MgZn7Se8 [F-43m], Al on Mg's site / HSE06 / E(0/+) - E_VBM 2.47 eV / E_CBM - E(0/+) 0.02 eV
BiScS₃ [P2₁/m], point defect Hᵢ / r2SCAN+rVV10 with HSE06 band edges / E(−/+) - E_VBM 1.48 eV / E_CBM - E(−/+) 0.33 eV
Au₃ScO₆ [P-1], point defect Scᵢ / HSE06 / E(+/3+) - E_VBM 1.31 eV / E_CBM - E(+/3+) 1.23 eV
SrBe₃O₄ [P-62c], point defect Li_Sr / HSE06 (remark: further charges may be stable) / E(0/+) - E_VBM 0.34 eV / E_CBM - E(0/+) 5.39 eV / E(−/0) - E_VBM 0.91 eV / E_CBM - E(−/0) 4.81 eV